Calculated properties

Within r2SCAN+U, Ba4LaMn3O12 in R-3m is found to have a Ba RMS displacement per axis at 0 K of 0.039 angstrom, a La RMS displacement per axis at 0 K of 0.033 angstrom, a Mn RMS displacement per axis at 0 K of 0.037 angstrom and an O RMS displacement per axis at 0 K of 0.064 angstrom.
Within r²SCAN, LaNiIn in P-62m is found to have a La RMS displacement per axis at 0 K of 0.039 angstrom, a Ni RMS displacement per axis at 0 K of 0.054 angstrom and an In RMS displacement per axis at 0 K of 0.040 angstrom.
Within r²SCAN, ordered Ba₁.₅Sr₀.₅Si in #26 is found to have a Ba RMS displacement per axis at 0 K of 0.046 angstrom, a Sr RMS displacement per axis at 0 K of 0.054 angstrom and a Si RMS displacement per axis at 0 K of 0.063 angstrom.
Within r2SCAN+rVV10, Ba2GaGeN in P21/m is found to have a Ba RMS displacement per axis at 0 K of 0.040 angstrom, a Ga RMS displacement per axis at 0 K of 0.044 angstrom, a Ge RMS displacement per axis at 0 K of 0.046 angstrom and a N RMS displacement per axis at 0 K of 0.068 angstrom.
Within r²SCAN, Y₃O₄Br in #63 is found to have an Y RMS displacement per axis at 0 K of 0.035 angstrom, an O RMS displacement per axis at 0 K of 0.056 angstrom and a Br RMS displacement per axis at 0 K of 0.052 angstrom.
V₂SiO₄ in #227 was studied in r2SCAN+U, where its V RMS displacement per axis at 0 K equals 0.038 angstrom, its Si RMS displacement per axis at 0 K equals 0.038 angstrom and its O RMS displacement per axis at 0 K equals 0.050 angstrom.
Within r²SCAN, Gd2GeO5 in Pnma is found to have a Gd RMS displacement per axis at 0 K of 0.031 angstrom, a Ge RMS displacement per axis at 0 K of 0.034 angstrom and an O RMS displacement per axis at 0 K of 0.055 angstrom.
Within r²SCAN, BaY₂O₄ in #227 is found to have a Ba RMS displacement per axis at 0 K of 0.036 angstrom, an Y RMS displacement per axis at 0 K of 0.036 angstrom and an O RMS displacement per axis at 0 K of 0.058 angstrom.